With HISS+SOC, we obtain for tetragonal barium aluminum sulfide (BaAl2S4) in P4/nbm (remark: doubtful) a m_e* of 0.57 mₑ.
With DFT-HSE06, we obtain for YAlSi in I41md a mean density of states in a window of roughly ±0.2 eV centred on E_F of 0.092 states/eV per atom.
Calculations on N substituting for O (3-fold site) in InCu7O4 in C2/m (8.33% N) with LDA+U yield a calculated largest gap near E_F of 0.504 eV and a calculated HOMO-LUMO gap of 0.000 eV.
With DFT-r2SCAN, we obtain for triclinic SnGe3RuP4 in P1 a mean atomic volume of 19.1 Å3/atom.
Calculations on tetragonal Ti2PdIn in P4/mmm with DFT-r2SCAN yield a unit-cell parameter a of 3.986 angstrom and a unit-cell parameter c of 4.275 angstrom.
With HSE12, we obtain for a monoclinic La4N2O3(010) slab in C2/m (slab thickness = 7.3 Å) an EA of 1.24 eV.
Calculations on the (100) surface of W2Al5 in P4/mbm (13.7 Å film) with vdW-DF-cx (remark: doubtful: it includes the strain energy of another functional's geometry) yield a surface formation energy of 2.48 J m⁻².
With HISS, we obtain for a hexagonal BaFe2H6(10-11) slab in P6/mmm (slab thickness = 6.2 Å) a calculated energy gap of 0.00 eV.